Calculated properties

crystal  symmetry  case  method  remark  result
Ti5C4O(0 0 1) slab  Immm, orthorhombic  film thickness 22.8 Å  DFT-HSE06  -  calculated E_gap 0.00 eV
Nb2Cs5S4Br9  Immm, orthorhombic  neutral Nb self-interstitial, 40-atom host supercell  DFT-HSE06  -  calculated max. energy gap near E_F 1.200 eV; calculated energy gap between occupied and unoccupied states 1.200 eV; M_tot per cell 1 μB; largest atomic spin magnetic moment 0.341 μB
AlZn4Ca2Ge3  P-4m2, tetragonal  Ga-on-Ge substitution (5-fold site), site fraction 1/12  DFT-r2SCAN  -  density of electronic states g(E) within roughly 0.4 eV on either side of the Fermi level 0.189 states/eV per atom
Rh4Cr(1 1 0) slab  I4/m, tetragonal  film thickness 12.6 Å  SevenNet-l3i5 (machine-learned potential)  -  γ_surf 2.10 J m-2
HfSc2Mg  P4/mmm, tetragonal  -  DFT-HSE06  -  calculated E_gap 0.00 eV
MgZrPd2  P4/mmm  (110) surface, 9.1 Å film  HSEsol  -  work function Φ 3.95 eV
silicon monotelluride  R-3m, rhombohedral  Al-on-Si substitution, site fraction 1/14  BEEF-vdW  -  density of electronic states g(E) within roughly 0.4 eV on either side of the Fermi level 0.112 states/eV per atom
Ti2W2C3  C2/m  (010) surface, 7.6 Å film  r²SCAN+SOC  -  density of electronic states g(E) within roughly 0.2 eV on either side of the Fermi level 0.556 states/eV per atom
cobalt distannide  I4/mcm, tetragonal  Ir-on-Co substitution, site fraction 1/8  DFT-r2SCAN  -  density of electronic states g(E) within roughly 0.4 eV on either side of the Fermi level 0.468 states/eV per atom
YRuGa5  P4/mmm  Ag substituting for Ru, 1 in 4  DFT (LDA)  doubtful: it includes the strain energy of another functional's geometry  substitutional energy 1.29 eV
Ni2Ir8V  C2/m, monoclinic  -  DFT-PBEsol  -  incompressibility 340 GPa
Ni4Co3Fe  R3m, rhombohedral  -  PET-OMat-S (machine-learned potential)  -  modulus of rigidity (Hill average) 81.18 GPa; Young's modulus (Voigt–Reuss–Hill average) 211.6 GPa; elastic stiffness c11 328.6 GPa; elastic stiffness c12 131.0 GPa; elastic stiffness c13 85.06 GPa; elastic stiffness c33 351.4 GPa